{"compound": "tetragonal Ba4Sr8Mg3In intermetallic", "space_group": "I4mm", "method": "r²SCAN", "remark": "doubtful", "mixing enthalpy with respect to P4mm BaSr2Mg and P4mm BaSr2In [meV atom⁻¹]": -4.755}